Computed values

When unstrained NiSi (Pnma) is measured, the band gap is 0 eV (metallic, no gap). B20 NiSi (space group P213) (+2.4% uniaxial strain along [111]) was studied in HSEsol, where its computed Eg equals 0.0 eV.
Within HSE06, ordered Cd0.5Hg0.5Se0.25Te0.75 (space group #25) is found to have a computed Eg of 0.5 eV.
NbAlMgSrO6 (space group #216) was studied in GW (G0W0@HSE06), where its computed Eg equals 4.0 eV.
MnSiAl (space group #131) was studied in v2-sregTM, where its computed Eg equals 0.0 eV.
Within DD-RSH-CAM, BeCa2N2 (space group #139) (in the unit cell of Sr2BeN2) is found to have a computed Eg of 2.1 eV.
Within HSE06, ordered Mg1.5Hg0.5MnS3 (space group #156) (remark: not the ground state) is found to have a computed Eg of 2.0 eV.
ZnCu3W2 (space group #123) (in the unit cell of W2Ir3Zn) was studied in HISS, where its computed Eg equals 0.0 eV.
Within r²SCANh, CaRbCsF4 (space group #107) is found to have a computed Eg of 7.8 eV.
RuZr2Ti (space group #139) was studied in HSE06, where its computed Eg equals 0.0 eV.
NbTiGeC (space group #186) was studied in HSE06, where its computed Eg equals 0.0 eV.
InVO4 (indium vanadate) (space group #63) ([010]–[001] shear strain: +0.75%) was studied in PBEsol+DMFT, where its computed Eg equals 4.0 eV.
TiLi2Na2O4 (space group #12) was studied in RS-DDH+SOC, where its computed Eg equals 5.3 eV.